Calculations on a Zn atom (bonded to 5 O; 2.52 Å from the defect) at interstitial H (charge -1; as a hydroxyl; nearest metals Zn at 2.5 Å, In at 2.6 Å, In at 2.8 Å, In at 2.9 Å and In at 2.9 Å) in a-In-Zn-O (cation ratio In:Zn = 5:1) with HSE06 on r2SCAN geometries (remark: such values missed their lab check; a learned potential made the glass; it may ionize in a larger cell; metals trap two of the electrons, and in HSE06 such forms are almost never as stable as charge +1; includes a lasting rearrangement of the glass; the sign means little, as η is near 1) yield a ⁶⁷Zn quadrupolar coupling constant C_Q of -13.1 MHz. With scalar-relativistic r2SCAN, we obtain for a pair of neutral K and As atoms in vacuum (in the lowest electronic state located) an E<sub>HOMO</sub> at R = 1.1 Å of -3.93 eV, an E<sub>HOMO</sub> at R = 1.2 Å of -3.98 eV, an E<sub>HOMO</sub> at R = 1.3 Å of -4.02 eV, an E<sub>HOMO</sub> at R = 1.4 Å of -4.04 eV, an E<sub>HOMO</sub> at R = 1.5 Å of -4.03 eV and an E<sub>HOMO</sub> at R = 1.6 Å of -4.01 eV. With ωB97M-V/SMD//B3LYP-D4, we obtain for the second intermediate in the aqueous cleavage of the Si-Sb bond of SiH2(OH)-SbH2 (a cluster model of antimony-doped silicon) by HF (3 further explicit waters, etchant at 1 mol/L, associative path; at this point: with the bond broken and a new group on the center) a partial charge on the central Si from IAO population analysis of 1.44 e, an IAO partial charge of the leaving antimony atom of -0.50 e and a WBI of the newly formed Si–F bond of 0.59. With CCSD(T)//PBE0-D3(BJ), we obtain for the gas-phase reaction CrI3 → CrI2 + I (remark: a large T1 diagnostic; the program warned about an electronic state) a bond dissociation energy at 298 K (as an enthalpy) of 125.9 kJ/mol.